r2SCAN+rVV10 on rev-vdW-DF2 geometries run on adsorbate-free monoclinic ZrO2(001) surface, ordered monolayer of the alcohol C18H38O (R-OH → RO* + H*, R = octadecyl, H* on a surface anion), 2.48 molecules/nm², 2 per cell (remark: not checked against measurements; the surface may rebuild to a lower form) finished: ΔE_rxn per molecule (vs uncoated surface + gas, negative if favourable) = -3.63 eV
r²SCAN run on silicon carbide (No. 186), Cr_Si at a 90° Si-core Shockley partial on the (0001) basal plane, 4H polytype, Burgers vector 1/3⟨1-100⟩, line along ⟨11-20⟩, glide plane (0001), core structure: glide set, with the single-period reconstruction, one defect per 12.3 Å of line (remark: this method missed its lab check in Si) finished: E_b to the dislocation (q = 0, E_b > 0 attractive) = 0.99 eV, E_b to the dislocation (q = +1, E_b > 0 attractive) = 1.87 eV, E_b to the dislocation (q = -1, E_b > 0 attractive) = 1.66 eV
DD-PBE0 + transition-state theory with r2SCAN prefactors run on hydrogen interstitial (H_i) in a-In-Si-Zn-O with In:Si:Zn = 3:1:2, avg. over sites (remark: a learned potential made the glass; not checked against measurements) finished: log10 of the proton hop rate (s⁻¹) to another O, lowest-barrier hop, charge state +1, 100 °C = 4.8, log10 of the proton hop rate (s⁻¹) to another O, lowest-barrier hop, charge state +1, 250 °C = 7.2, log10 of the proton hop rate (s⁻¹) to another O, lowest-barrier hop, charge state +1, 400 °C = 8.6
HSE06 run on amorphous In-Ga-O (In:Ga = 1:5) containing one interstitial O2 molecule, void-adjacent site where it sits as triplet O2 in charge state 0, neither O bonded to a metal (remark: a learned potential made the glass; not checked against measurements, and a related check on crystals missed; one site in one model) finished: E_CBM - E(−2/0) = 0.71 eV, E_CBM - E(−1/0) = 0.49 eV, E_CBM - E(−2/−1) = 0.94 eV
rev-vdW-DF2 run on loss of one H atom from adsorbed SiH(CH3)3 to the Ru(0001) surface, leaving Si(CH3)3* and H*, at a fluorine precoverage of 11.8 atoms per nm², lateral cell area: 1.02 nm² (remark: this method missed its lab check on clean surfaces' barriers; the barrier may be too high, as the path starts above the reactants' lowest state; any barrier to entering the layer is left out) finished: transition-state level on the energy profile, with the gas-phase reactant as zero = 0.19 eV
RPBE on rescaled rev-vdW-DF2 geometries run on subsurface interstitial N under the Cu(110) surface, 1.8 N atoms/nm², most stable site up to 2.15 Å deep (remark: the same calculation in rev-vdW-DF2 missed its lab check on pure metals; a host atom moved far off its site) finished: absorption energy of N relative to NH3(g) − 3/2 H2(g) (negative = exothermic) = 2.81 eV, ΔE relative to on-surface N = 0.58 eV
r2SCAN+rVV10 run on W(NtBu)2(NMe2)2 adsorbed on bare Ti(0001), coverage 0.64 per nm², intact (remark: partly dissociated, with a bond stretched by over 18%; the slab's magnetism is unchecked; the slab's magnetism is probably much exaggerated; at best metastable, as a reacted form is lower in r2SCAN+rVV10) finished: minimum W-Ti distance between adsorbate W and surface Ti = 2.44 Å, minimum C-Ti distance between adsorbate C and surface Ti = 2.45 Å, minimum N-Ti distance between adsorbate N and surface Ti = 2.02 Å, minimum H-Ti distance between adsorbate H and surface Ti = 1.98 Å, largest change in tungsten-nitrogen bond length on adsorption = 0.446 Å, largest change in carbon-hydrogen bond length on adsorption = 0.099 Å
RPBE//rev-vdW-DF2 run on SiH2I2* → SiHI2* + H* step on Si-terminated CoSi2(111) at a PF3 precoverage of 1.8 nm⁻², lateral cell area: 1.12 nm² (remark: the clean surface's value is doubtful) finished: transition-state destabilization relative to the clean surface, both energies referenced to the gas (positive = less stable) = 0.39 eV
optB88-vdW//rev-vdW-DF2 run on reaction C2* → 2 C* on Mo/Si-terminated tetragonal MoSi2(110) (remark: not checked against measurements) finished: surface reaction energy ΔE, each adsorbate in its own cell = -0.39 eV
rev-vdW-DF2 run on the reaction CoH(PF3)4* → CoH(PF3)3* + PF3* on Co/Si-terminated CoSi(100) precovered with 2.6 N(CH3)2 per nm², 1.56 nm² cell (remark: this method missed its lab check on clean surfaces' barriers; it may split as it lands; only an estimate, as no saddle converged) finished: forward barrier E_a,fwd, referenced to the adsorbed reactant = 0.96 eV
HSE06 run on an O vacancy with added 2 F near the interface of SiO2 on Si(001) (model 3), 0.3 Å into the Si from interface 1 (remark: one site in one model; includes a wider rearrangement of the stack; not checked against measurements) finished: binding energy (positive if bound) relative to 2 separate atoms of interstitial F 8.1 Å into the Si (Fermi level at the VBM of Si) = 2.90 eV, binding energy (positive if bound) relative to 2 separate atoms of interstitial F 8.1 Å into the Si (Fermi level at mid-gap of Si) = 4.03 eV, binding energy (positive if bound) relative to 2 separate atoms of interstitial F 8.1 Å into the Si (Fermi level at the CBM of Si) = 4.27 eV
HISS run on regular Ga-O bond near the interface of an amorphous SiO2 film on β-Ga2O3(-201), 0.0 Å into the β-Ga2O3 from interface 1, total charge 0, reaction: Ga-O + HF → Ga-F + H-O (remark: one path at one site in one model; may include a change elsewhere in the stack; not checked against measurements) finished: initial-state energy, E_IS, with the lone neutral site and HF in the gas phase as the energy zero = 0.15 eV, relative energy of the final state (zero: separated neutral site and HF gas molecule) = 0.25 eV
r2SCAN on HSE06 geometries run on zinc-blende GaP (F-43m), Si on Ga's site next to a vacancy of P, charge +1, spin 1/2, about Cs symmetry, nucleus: Ga with 4 P at 2.35 to 2.39 Å, 3.9 Å from the atom with the most spin (remark: this charge is never the stable one; the isotropic part lacks core polarization; in a test radical the isotropic part was over 25% off the all-electron value) finished: ⁶⁹Ga isotropic hyperfine coupling = 68.1 MHz, axial hyperfine coupling constant b of ⁶⁹Ga (with A∥ = a + 2b) = 6.42 MHz
rev-vdW-DF2 run on SiH3SiHSiH3/NbSi2(10-12) (Si-terminated, Si precoverage 13.7 nm⁻²), lateral cell area: 1.53 nm² (remark: this method missed its lab check on clean surfaces; an adsorbed state may be short-lived; the layer has a lower arrangement that the search missed) finished: change in adsorption energy relative to the clean surface (positive = weaker binding) = 0.69 eV
LAK on r2SCAN geometries run on amorphous indium gallium oxide with an atomic In:Ga ratio of 1:1, O atom (of a hydroxyl; neighbours Ga at 2.10 Å (which has 5 O), In at 2.19 Å (6 O), In at 2.28 Å (6 O); H at 0.975 Å; 0.98 Å from the defect) at interstitial H (charge +1; as a hydroxyl; nearest metals In at 2.5 Å, Ga at 2.7 Å, In at 2.7 Å, In at 2.8 Å and Ga at 2.9 Å) (remark: such values missed their lab check; a learned potential made the glass) finished: ¹⁷O NMR quadrupolar coupling parameter C_Q = -5.68 MHz, quadrupolar asymmetry = 0.58
HSE06 run on zinc blende boron nitride, B-site Mn (Mn_{B}), charge 0, spin 2, about D2d symmetry, nucleus: N with 4 B at 1.54 to 1.57 Å, 3.99 Å from the atom with the most spin, mean of 4 alike (remark: the ground state is unsure) finished: spin-up minus spin-down p occupation in the atom's PAW sphere = 0.005 electrons
RPBE//rev-vdW-DF2 run on Si3H8* → SiH3SiHSiH3* + H* on Br-precovered, Si-terminated tetragonal WSi2(112) (6.4 Br/nm²), lateral cell area: 1.24 nm² (remark: the surface itself rearranges; the layer has a lower arrangement that the search missed; the layer rearranges into a higher form than its reference, and a lower one may exist; the reactant is unbound in this method, so this means little) finished: forward barrier E_a,fwd, referenced to the adsorbed reactant = 2.02 eV
r2SCAN+rVV10 run on hydroxylated m-HfO2(-111) with 2.3 terminal and 2.3 bridging OH groups per nm², band of the symmetric Hf-O stretch of OH bonded to two Hf (mixed with the symmetric Hf-O stretch of O bonded to two Hf; 3 modes per cell) at the reacting site before the step (O)2HfCl2* + H2O → (O)2HfCl(OH)* + HCl (earlier: HfCl4 binds at O-H and loses Cl as HCl, then the grafted group loses Cl as HCl to another O-H), A_cell = 1.3 nm² (remark: such values missed their lab check in r2SCAN+rVV10; less sure, as it couples to atoms that were held) finished: intensity-weighted average harmonic wavenumber = 477 cm-1, harmonic wavenumber with deuterium substituted for hydrogen = 473 cm-1
harmonic transition-state theory on optB88-vdW//rev-vdW-DF2 run on CNH2* → CNH* + H* on Al/Ru-terminated RuAl(110) (remark: the same calculation in rev-vdW-DF2 missed its lab check on barriers) finished: base-10 logarithm of the forward reaction rate constant in s⁻¹ at 200 °C = 0.3, base-10 logarithm of the forward reaction rate constant in s⁻¹ at 300 °C = 2.6, base-10 logarithm of the forward reaction rate constant in s⁻¹ at 400 °C = 4.2, log₁₀(k_−1/s⁻¹), reverse step, per site with θ = 1 for each reacting adsorbate, T = 300 °C = 1.5
RPBE//rev-vdW-DF2 run on Al(dmap)Cl adsorbed on Al/Cu-terminated θ-CuAl2(101), dmap: 1-dimethylamino-2-propoxide (remark: the same calculation in rev-vdW-DF2 missed its lab check) finished: formation energy with respect to solid Al and gas-phase CH4, H2O, NH3, HCl and H2 = 2.86 eV
LC-ωPBE-D3(BJ)/SMD//B3LYP-D4 run on Al–N bond oxidation in AlCl2(H2O)-NH2 (AlN cluster model) by aqueous H2O2, multistep oxidation in 1 M etchant with 3 extra explicit solvent waters (remark: this method missed its lab check; the change with temperature is unreliable; B3LYP-D4 and ωB97M-V disagree, so the saddle may be misplaced; the metal has fewer neighbors than in many solids, so may react far more easily than its film; the metal may hold too few waters; ωB97M-V's barriers on metals are below measured ones) finished: log10 of the pseudo-first-order Eyring rate constant per bond in s⁻¹ at 80 °C and 1 mol/L etchant = -16.4
rev-vdW-DF2 run on CH3C(C)NH adsorbed on Pt(111) finished: q_ads (Bader) = -0.11 e, change in work function due to adsorption of one adsorbate per 1.29 nm² = -1.11 eV, wavenumber of the stiffest harmonic adsorbate mode = 3413 cm-1
r2SCAN+rVV10 run on hydrogenated amorphous SiCN with 21 atomic percent hydrogen (simulated as Si46N32C26H28), reaction Si-N + H2 → Si-H + H-N of one molecule with one Si-N bond, at one 1.84 Å bond picked for a low product, with the attacked Si bonded to 1 N and 3 C, and the leaving N to 3 Si at angles of 84° and 132° to the bond, at the transition state (remark: the glass is a bond-switching model) finished: imaginary vibrational frequency with the remaining glass atoms frozen = 1211 cm-1, Si–N distance for the scissile bond (attacked to departing atom) = 2.19 Å, separation between the Si under attack and the incoming molecule's attacking H = 1.78 Å, distance between the attacking H of the molecule and the transferred H = 0.93 Å, distance between the leaving-group nitrogen and the transferring hydrogen = 1.45 Å
HSE06 on r2SCAN geometries run on amorphous gallium zinc oxide with an atomic Ga:Zn ratio of 1:1, Zn atom (bonded to 4 O; 3.28 Å from the defect) at an O vacancy (charge 0; the missing O was bonded to 2 Ga and 1 Zn; nearest metals Ga at 1.4 Å, Zn at 1.8 Å, Ga at 2.0 Å, Zn at 3.1 Å and Zn at 3.2 Å) (remark: such values missed their lab check; a learned potential made the glass) finished: ⁶⁷Zn NQCC (C_Q) = -28.5 MHz